Calculated properties

| formula | space group | system | method | remark | result |
|---|---|---|---|---|---|
| CaF2-type nickel disilicide | - | Si-site Bi, substituted fraction x = 1/16 | PET-MAD-S 1.6 (machine-learned potential) | - | substitution energy 3.49 eV |
| W6MoN7 | Cm | neutral N vacancy (site 4 of 7), pure-element reservoirs, 42-atom supercell | r2SCAN meta-GGA | doubtful: it includes the strain energy of another functional's geometry | formation energy -0.21 eV |
| PtNiGe2 | Pmc21 | - | GGA-PBEsol | - | density of states within about 0.2 eV of the Fermi level 0.295 states/eV per atom |
| InS (indium(II) sulfide) | C2/m | 2D sheet, 3-layer slab | HSE06@PBE | - | electron affinity 3.69 eV |
| vacancy-ordered double perovskite caesium hexachloroplumbate(IV) | - | (111) facet, 12.5 Å thick layer | GGA-PBEsol | - | electron affinity 5.44 eV |
| Ga2NP | P3m1 | (11-20) facet, 5.3 Å thick layer | GGA-PBEsol | - | computed band gap 1.02 eV |
| GaAlNP | Pmn21 | - | SCAN | doubtful: it includes the strain energy of another functional's geometry | formation energy -0.53 eV per atom |
| Ga2Al5As7 | P1 | neutral Ga vacancy, pure-element reservoirs, 28-atom supercell | GGA-PBEsol | - | formation energy 3.71 eV |
| NbTi3O8 | Pmm2 | neutral O vacancy (site 6 of 6), pure-element reservoirs, 24-atom supercell | r2SCAN meta-GGA | - | formation energy 5.65 eV |
| ScVGe2 | Pmn21 | - | PET-OMat-S (machine-learned potential) | - | lowest optical phonon at the zone centre (negative if imaginary) 107.5 cm⁻¹ |
| Zn2SSe | P3m1 | (11-20) surface, 9.9 Å film | GGA-PBE | - | surface energy 0.31 J/m² |
| BeZn3S3Se | R3m | (11-20) facet, 9.4 Å thick layer | GGA-PBEsol | - | mean distance to the nearest neighbour 2.215 Å; distance between the film's outermost nuclei 8.427 Å; shortest distance between two atoms 2.015 Å |